Calculated properties

Q: What does HISS give for intermetallic Ca₃Cu₄Ga₄(100) surface in I4̄3m, cubic (11.2 Å thin film)?
A: The calculated band-gap energy is 0.00 eV.

Task: estimate the MS0 result for Al₂AsBi(110) surface in I4̄2d, tetragonal (6.4 Å thin film) (remark: doubtful: it includes the strain energy of another functional's geometry).
Answer: surface energy γ 0.70 J/m^2

Q: What does GGA-PBEsol give for intermetallic Pd₄MnPt₅Ni₄ in Amm2, orthorhombic?
A: The N(E) within ~0.4 eV of EF is 1.335 states/eV per atom, the spin polarisation in the vicinity of the Fermi level is -17.38 %, the highest spin magnetic moment among all atomic sites is 3.761 μ_B and the mixing enthalpy with respect to I4mm Pd₂Pt₃Ni₂ and I4mm Pd₂Mn₃Ni₂ is -87.68 meV/atom.

Task: estimate the PET-OMat-S (machine-learned potential) result for Mn9Si2Ge in P-3m1.
Answer: polycrystalline transverse sound velocity 3.074 km/s and Debye temperature ΘD from the average sound velocity 446.2 K

Q: What does GGA-PBEsol give for a (010) slab of cobalt manganese sulfide CoMnS₃ in P2₁/m, monoclinic (8.2 Å thin film) (remark: doubtful)?
A: The N(E) within ~0.2 eV of EF is 0.603 states/eV per atom, the spin polarisation in the vicinity of the Fermi level is -25.07 % and the highest spin magnetic moment among all atomic sites is 2.115 μ_B.

Task: estimate the PBEsol+DMFT result for intermetallic Nb₇Fe₆(101̄1) surface in R3̄m, rhombohedral (4.2 Å thin film).
Answer: largest persistent d-electron local moment in the paramagnet 1.887 μ_B, maximum short-time (τ = 0) d-shell moment 2.422 μ_B and m*/m_band 3.110

Task: estimate the SCAN+rVV10 result for the (010) surface of MnAlSi in Pnma (9.1 Å film) (remark: doubtful: the run may have ended in a false, metastable or unconverged electronic or spin state).
Answer: highest spin magnetic moment among all atomic sites 3.472 μ_B

Task: estimate the GGA-PBEsol result for intermetallic Zr₂CoGa₃ in P6₃/mmc, hexagonal.
Answer: lowest Γ-point phonon frequency excluding acoustic modes (imaginary reported as negative) 76.41 cm-1